formula; symmetry; theory; clamped-ion permittivity ε_∞ computed with the r2SCAN functional; experiment
C2H4B7N7; Pm, No. 6; r2SCAN; 3.59; -
CdIn2SiP4; I-42m; r2SCAN; 9.61; -
InSiSe3; R-3, No. 148; r2SCAN; 7.99; -
Tm2O3; R-3c, No. 167; r2SCAN; 3.81; -
BeGa2O4; I-42d, No. 122; r2SCAN; 3.43; -
PbTeO3; P41, No. 76; r2SCAN; 4.94; -
NdLuSc2O6; Pmc21, No. 26; r2SCAN; 4.47; -
GeIrSe; P21/c; r2SCAN; 16.12; -
α-AlF3; R-3c, No. 167; r2SCAN; 1.93; -
wurtzite ZnS; -; r2SCAN; 5.39; ZnS (phase not stated): electronic permittivity 5
CdAl4As4S; R3m, No. 160; r2SCAN; 7.67; -
LiNbO2; R3m; r2SCAN; 8.17; -